DFT results

amorphous Nb50Ta50 oxide
functional: r2SCAN+rVV10
remark: a learned potential made the glass
density: 5.816 g/cm^3
modulus of elasticity: 83.5 GPa
mean coordination of the cations: 5.69
bond length (mean): 1.958 Å
energy of formation from the elements: -2.93 eV per atom

amorphous Si56Sr28Ba16 oxynitride with 48% N
functional: r2SCAN+rVV10
remark: a learned potential made the glass
density: 3.894 g/cm^3
modulus of elasticity: 76.9 GPa
mean coordination of the cations: 5.18
bond length (mean): 2.276 Å
energy of formation from the elements: -2.21 eV per atom